DFT results

In2Al5GaN2As6 (Cm) by DFT (PBE) -> energy of formation -0.36 eV/atom